{"formula": "adsorbed iron cluster of 2 atoms on clean TiC(100)", "case": "putative global minimum, unreacted with the surface", "xc": "RPBE", "remark": "the same calculation in r2SCAN+rVV10 missed its lab check", "binding energy per atom relative to isolated adatoms (positive = bound) [eV]": 0.25, "single-atom removal energy, referenced to an isolated adatom on the surface [eV]": 0.50, "E_form per atom (vs. bulk metal) [eV]": 1.42, "binding energy per atom relative to free atoms (positive = bound) [eV]": 2.85}